compound	space group	system	method	remark	result
loss of H⁻ from RuH(PF₃) on gas-phase electron attachment to leave neutral Ru(PF₃)	-	-	B2GP-PLYP-D3(BJ)//ωB97X-D3(BJ)	not checked against measurements	thermochemical threshold E_th(0 K) 2.26 eV
the reaction Ru(dmbd)(CO)3* → Ru(dmbd)(CO)2* + CO* on Ru(0001) precovered with 0.6 dmbd per nm²	-	1.59 nm² cell, dmbd: 2,3-dimethylbutadiene	RPBE//rev-vdW-DF2	a ligand is bound by another atom than usual	E_TS − E_IS, with the adsorbed reactant as initial state 0.01 eV
gaseous GaBr2⁺	-	singlet, cation of: gallium dibromide	ωB97X-D3(BJ)	-	Hirshfeld charge of the gallium atom 0.76 e; Hirshfeld charge per Br atom 0.12 e
a-Ta₂O₅ slab with 4.7 surface OH per nm²	-	reaction O-[C3H9Si]* + MoCl5 → O-MoCl4* + [C3H9Si]Cl at a full inhibitor layer of (dimethylamino)trimethylsilane (bound by SiMe3(NMe2) + H* → SiC3H9* + C2H7N; 3.9 per nm²), surface cell area 1.27 nm²	optB88-vdW//r²SCAN+rVV10	not checked against measurements; one patch of a glass that a learned potential made; other bonds change too; the slab has a lower form	energy of the adsorbed products relative to the separated reactants 1.39 eV; reaction energy to the fully separated products, referenced to the separated reactants -0.80 eV
wurtzite AlN with Ca on 16.7% of the cation sites and Si on 16.7% of the cation sites	-	(0001) film at 0% biaxial strain, one quasi-random Al32Ca8Si8N48 cell, single domain	r²SCAN+rVV10	not checked against measurements	stiffness coefficient C11 314 GPa; stiffness coefficient C12 130 GPa; stiffness coefficient C13 101 GPa; stiffness coefficient C33 297 GPa; stiffness coefficient C44 93 GPa
Li–Mn pair (neutral atoms, isolated)	-	lowest electronic state found, relative to the separated-atom limit	scalar-relativistic Hartree-Fock	not checked against measurements	pair interaction energy at an interatomic distance of 0.07 Å 9435.7 eV; pair interaction energy at an interatomic distance of 0.1 Å 5569.3 eV; pair interaction energy at an interatomic distance of 0.125 Å 3919.4 eV; pair interaction energy at an interatomic distance of 0.15 Å 2898.7 eV; pair interaction energy at an interatomic distance of 0.2 Å 1720.4 eV; pair interaction energy at an interatomic distance of 0.25 Å 1081.8 eV
4H-SiC	P63mc	Si on C's site next to interstitial O, 4H polytype, charge +2, C1 symmetry, local vibrational mode: the 2nd highest of 5, mostly of atoms other than the defect's O and Si, in a phonon gap	HSE06 at r²SCAN's lattice	its lab check passed, but had no case like this	harmonic wavenumber ν̃ 713 cm-1
corundum-type gallium(III) oxide	-	gadolinium at the gallium position	DD-RSH-CAM	-	300 K emission peak width (FWHM) for capture of a CBM electron by the +1 charge state 0.79 eV
Al substituting for one Si atom at a depth of 4.2 Å in Si-terminated RhSi(011) (MnP structure)	-	cell edges b₀ < a₀ < c₀	r²SCAN+rVV10 on rescaled rev-vdW-DF2 geometries	the same calculation in rev-vdW-DF2 missed its lab check on pure metals	formation energy of substitutional Al on the Si site (referenced to the elemental solids) 0.28 eV
the reaction CH3NH* → CH3N* + H* on Ni-terminated δ-Ni2Si(100) (axes b < a < c)	-	-	rev-vdW-DF2	-	nitrogen-hydrogen distance in the activated complex (bond being broken) 1.49 Å; rigid-slab imaginary frequency at the first-order saddle point, given as a positive number 988 cm-1; Bader charge on the adsorbate in the transition state (net) -0.85 e; ZPE correction to the forward barrier -0.18 eV
Ta interstitial in a-Ta₅₀N₃₂O₁₈	-	optimized from starting points in the largest free-volume pockets, avg. over sites	r²SCAN	this method missed its lab check; a learned potential made the glass; single hops understate the barrier to diffusion	energy barrier of the most facile single hop 1.32 eV; E_sol at the saddle point of the easiest hop, referenced to bulk Ta 1.21 eV
amorphous SiO₂ slab terminated with OH at an areal density of 4.1 nm⁻²	-	etch step (*O)Si(OH)3 + H3PO4(g) → *OH + Si(OH)3(OPO(OH)2)(g) (H3PO4 breaking the last Si-O back bond; once the site has reacted with 2 H2O), Si center with Si-O distances of 1.61, 1.61, 1.63 and 1.65 Å before reaction, 1.63 Å bond cleaved, 1.45 nm² simulation cell	transition-state theory on HSE06-D3(BJ)//r²SCAN+rVV10 with a ωB97M-V cluster correction	r2SCAN+rVV10 missed its lab check on barriers; a higher saddle may lie on the way; one patch of a glass that a learned potential made; one site of one small amorphous model; the products lie above the transition state; the surface is metastable, as it has a lower form	log10 of the forward rate per vacant site (s⁻¹) from the gas at a reactant partial pressure of 1 Torr and 600 °C -4.8; log10(k/s⁻¹) for barrier crossing from the adsorbed state at 25 °C -21.2; log10(k/s⁻¹) for barrier crossing from the adsorbed state at 250 °C -7.5; log10(k/s⁻¹) for barrier crossing from the adsorbed state at 600 °C -0.2